Computed values

[r²SCAN] hexagonal BCu₂Ir₃Mg₃ in P6̄2m: nearest neighbours (Ir–B) = 2.22 Å, nearest neighbours (Mg–Cu) = 2.57 Å
[r2SCAN+U+rVV10] trigonal I₈LiMn₂Rb in P3̄: formation energy = -0.81 eV/atom
[r2SCAN+rVV10] La6Si2Te3Se in C2/m: absorption of a small sphere in water (400 to 700 nm) = 14 μm²/μm³, absorption of a small sphere in water (700 to 1350 nm) = 8.3 μm²/μm³
[r²SCAN] Gd2TiO5 in Pnma, 155Gd Mössbauer spectrum: mean isomer shift against a source in SmPd3 = 0.53 mm/s
[r²SCAN] Ca3Ni2Ga9 in Immm: electrons per atom (filled shells, Ni 3d) = 8.9, band centre from the Fermi level (filled shells, Ni 3d) = -1.76 eV, electrons per atom (filled shells, Ga 4s) = 1.1, band centre from the Fermi level (filled shells, Ga 4s) = -6.77 eV, electrons per atom (filled shells, Ga 4p) = 2.4, band centre from the Fermi level (filled shells, Ga 4p) = -3.26 eV
[r²SCAN] tetragonal Ni₂SbSnZr₂ in I4̄2d: mean Bader charge (Zr) = 1.53 e, mean Bader charge (Ni) = -0.97 e, mean Bader charge (Sn) = -0.47 e, mean Bader charge (Sb) = -0.65 e
[r2SCAN shifted to the HSE06 gap] NaTeO2Cl in P21/m: onset of direct absorption at 1 per μm = 4.67 eV, computed onset above band gap = 0.37 eV, onset of direct absorption at 10 per μm = 4.76 eV, direct absorption at 589 nm = 0.00 per μm, efficiency of an ideal solar cell 0.5 μm thick by direct absorption = 0.0 %
[r²SCAN] tetragonal CuOSc₂Zr in P4/mmm: field gradient Vzz (O) = 0.52 ×10²¹ V/m², field gradient's asymmetry (O) = 0.00, quadrupole coupling size (O) = 0.324 MHz, highest NQR line (O) = 0.097 MHz
[r2SCAN+U] CaCr(PO4)2 in P-3: electron density of states mass = 1.7 m_e, effective density of conduction states at 300 K = 5.5e+19 per cm³, distance to the next conduction band of its spin = 3.06 eV, distance to the conduction bottom of the other spin = 2.01 eV, hole mass = 4.2 m_e, hole density of states mass = 8.6 m_e
[r²SCAN] ZrTa2N4 in Cmcm: resistivity times mean free path along worst axis = 22.3 ×10⁻¹⁶ Ω m²
[r2SCAN+rVV10] monoclinic Br₃ClSr₂ in C2/m: computed band gap = 5.09 eV
[r²SCAN] monoclinic K₃NaO₆Th₂ in C2/c: electron density of states mass = 0.49 m_e, effective density of conduction states at 300 K = 8.7e+18 per cm³, distance to the next conduction band = 0.66 eV, hole mass = 6.1 m_e, hole density of states mass = 8.6 m_e, effective density of valence states at 300 K = 6.3e+20 per cm³
[r²SCAN] MoOs3 in P63/mmc: formation energy = -0.05 eV/atom
[r²SCAN] orthorhombic Pd₃Sr₂ in Immm: permittivity at 633 nm (ε1) = 2.5, permittivity at 633 nm (ε2) = 13
[r²SCAN] hexagonal Au₂Pd₆V in P6̄2m: plasma frequency = 3.40 eV, rms Fermi velocity = 3.94 ×10⁵ m/s, resistivity times mean free path = 18.2 ×10⁻¹⁶ Ω m², lowest plasma frequency = 2.40 eV, highest plasma frequency = 4.81 eV, resistivity times mean free path along best axis = 9.70 ×10⁻¹⁶ Ω m²
[r2SCAN+rVV10] monoclinic H₂Rb₂SeTe in Pm: electron mass (at 23° from a) = 0.42 m_e, electron mass (along b) = 0.51 m_e, electron mass (along [101]) = 0.62 m_e